First-principles data

crystal & symmetry & method & result & expt. \\
\hline
RbHfH$_2$Cl$_8$ & No. 2 & r²SCAN+rVV10 shifted to the HSE06 gap & refractive index at long wavelengths 1.81; electronic permittivity 3.27; refractive index at 589 nm 2.06; birefringence at long wavelengths 0.348; birefringence at 589 nm 0.851; onset of direct absorption at 1 per μm 1.96 eV & - \\
CaNi$_2$O$_4$ & No. 141 & r²SCAN+U shifted to the HSE06 gap & refractive index at long wavelengths 2.35; electronic permittivity 5.51; refractive index at 589 nm 2.61; birefringence at long wavelengths 0.298; birefringence at 589 nm 0.283; onset of direct absorption at 1 per μm 2.41 eV & - \\
CaNiSc4O8 & R3m & r²SCAN+U shifted to the HSE06 gap & refractive index at long wavelengths 1.93; electronic permittivity 3.73; refractive index at 589 nm 1.97; birefringence at long wavelengths 0.028; birefringence at 589 nm 0.029; Abbe number 38 & - \\
Ba2Sr3CaMg2Si4O16 & Pm & r²SCAN shifted to the HSE06 gap & refractive index at long wavelengths 1.75; electronic permittivity 3.05; refractive index at 589 nm 1.77; birefringence at long wavelengths 0.036; birefringence at 589 nm 0.037; Abbe number 60 & - \\
AgCuCdCl$_4$ & No. 74 & r²SCAN shifted to the HSE06 gap & refractive index at long wavelengths 1.93; electronic permittivity 3.71; refractive index at 589 nm 1.98; birefringence at long wavelengths 0.052; birefringence at 589 nm 0.063; onset of direct absorption at 1 per μm 3.02 eV & - \\
AsP$_3$ & No. 8 & r²SCAN+rVV10 shifted to the HSE06 gap & refractive index at long wavelengths 3.08; electronic permittivity 9.47; refractive index at 589 nm 3.49; birefringence at long wavelengths 0.623; birefringence at 589 nm 0.731; onset of direct absorption at 1 per μm 2.27 eV & - \\
Cs2SrEuSb2 & P-4m2 & r²SCAN+rVV10 shifted to the HSE06 gap & refractive index at long wavelengths 2.32; electronic permittivity 5.37; refractive index at 589 nm 2.68; birefringence at long wavelengths 0.003; birefringence at 589 nm 0.046; onset of direct absorption at 1 per μm 2.01 eV & - \\
NaGdFeH$_6$ & No. 216 & r²SCAN shifted to the HSE06 gap & refractive index at long wavelengths 2.12; electronic permittivity 4.48; refractive index at 589 nm 2.18; Abbe number 25; onset of direct absorption at 1 per μm 3.89 eV; computed onset above band gap 0.09 eV & - \\
BaSrAl4O8 & Imm2 & r²SCAN shifted to the HSE06 gap & refractive index at long wavelengths 1.66; electronic permittivity 2.77; refractive index at 589 nm 1.68; birefringence at long wavelengths 0.011; birefringence at 589 nm 0.011; Abbe number 60 & - \\
Cs3Sm3PuS8 & R-3m & r²SCAN+rVV10 shifted to the HSE06 gap & refractive index at long wavelengths 2.15; electronic permittivity 4.61; refractive index at 589 nm 2.35; birefringence at long wavelengths 0.165; birefringence at 589 nm 0.340; onset of direct absorption at 1 per μm 2.15 eV & - \\
CaCdCl$_4$ & No. 10 & r²SCAN+rVV10 shifted to the HSE06 gap & refractive index at long wavelengths 1.76; electronic permittivity 3.09; refractive index at 589 nm 1.78; birefringence at long wavelengths 0.045; birefringence at 589 nm 0.048; Abbe number 40 & - \\
Pb3MgBr8 & R-3m & r²SCAN+rVV10 shifted to the HSE06 gap & refractive index at long wavelengths 2.11; electronic permittivity 4.46; refractive index at 589 nm 2.20; birefringence at long wavelengths 0.091; birefringence at 589 nm 0.104; Abbe number 17 & - \\
Rb$_2$Cu$_2$SeS & No. 38 & r²SCAN+rVV10 shifted to the HSE06 gap & refractive index at long wavelengths 2.04; electronic permittivity 4.16; refractive index at 589 nm 2.21; birefringence at long wavelengths 0.444; birefringence at 589 nm 0.726; onset of direct absorption at 1 per μm 2.65 eV & - \\
C$_{17}$H$_{14}$CoN$_2$O$_4$ & No. 2 & r²SCAN+rVV10 shifted to the HSE06 gap & refractive index at long wavelengths 1.83; electronic permittivity 3.36; refractive index at 589 nm 1.89; birefringence at long wavelengths 0.400; birefringence at 589 nm 0.470; Abbe number 17 & - \\
SrCoF$_4$ & No. 140 & r²SCAN+U shifted to the HSE06 gap & refractive index at long wavelengths 1.50; electronic permittivity 2.26; refractive index at 589 nm 1.51; birefringence at long wavelengths 0.004; birefringence at 589 nm 0.004; Abbe number 75 & SrCoF4 (phase not stated): refractive index 1.492 (at 589 nm, middle principal value) \\
AgHg$_3$Cl$_8$ & No. 2 & r²SCAN+rVV10 shifted to the HSE06 gap & refractive index at long wavelengths 2.10; electronic permittivity 4.39; refractive index at 589 nm 2.17; birefringence at long wavelengths 0.381; birefringence at 589 nm 0.366; onset of direct absorption at 1 per μm 1.69 eV & - \\